formula & symmetry & method & diffusion Monte Carlo correction to the cohesive energy [eV/atom] \\
\hline
ordered MgSe0.2S0.8 & C2/m & diffusion Monte Carlo on cohesion (with LDA's fixed nodes, against r²SCAN) & -0.05 \\
yttrium oxycyanamide & P6_3/mmc & diffusion Monte Carlo on cohesion (with LDA's fixed nodes, against r²SCAN) & 0.04 \\